First-principles data

Formula, Space group, Method, Electron effective mass [electron masses]
Li2TlBi, Fm-3m, r2SCAN, 0.10